RPBE run on grain-boundary diffusion of P along the (202̄1)[12̄10] symmetric tilt boundary of hcp Ru (remark: the same calculation in r2SCAN missed its lab check) finished: segregation energy referenced to the solute's lowest-energy site in bulk Ru (negative values favor segregation) = -1.29 eV